aminated monoclinic HfO2(001) with 3.8 × 10¹⁴ cm⁻² bridging NH2 and 3.8 × 10¹⁴ cm⁻² bridging OH, surface Hf atom (bonded to 6 O, and to O of the adsorbate; 1.6 Å below the adsorbate-free surface's top heavy atom) beside intact adsorbed acetic acid, coverage 0.95 × 10¹⁴ cm⁻² by r²SCAN ΔSCF on r²SCAN+rVV10 geometries (remark: its lab check passed, but had no case like this; the surface is metastable, as it has a lower form; at best metastable, as a reacted form is lower; a bond of the surface opens; less sure for a transition metal in a compound) → Hf 4f7/2 core-level shift with respect to the substrate line 0.17 eV, initial-state term of ΔEB(Hf 4f7/2) relative to the substrate line 0.03 eV, Hf 4f7/2 XPS shift due to final-state effects, measured from the substrate's own peak 0.14 eV
amorphous SiO2 with 4.1 OH per nm², Hf atom (in HfI2; bonded to 2 I, and to 2 O of the surface) of the adsorbed product of the step O-H* + O-HfI3* → (O)2HfI2* + HI (earlier: HfI4 binds at O-H and loses I as HI), coverage 0.69 per nm² by PBEsol ΔSCF on r²SCAN+rVV10 geometries (remark: not checked against measurements; one small patch, and a learned potential made the glass; the surface is metastable, as it has a lower form; the product may have lower forms; less sure for a transition metal in a compound) → ΔBE(Hf 4f7/2) vs. gas-phase HfI4 (reference Hf bonded to 4 I) -0.43 eV